1. La2SiTe in P63/mmc: r2SCAN+rVV10 E_form -1.3 eV per atom
2. Sc2NiAs2 in P63/mmc: r2SCAN N(EF) 0.25 per eV per atom
3. HfRhGe in Pnma: r2SCAN average interband contribution to Im(ε) in the 800–2500 nm range 22
4. C22H36N2O8S2 in P-1: r2SCAN+rVV10 E(VB) − E(VB−1) 0.01 eV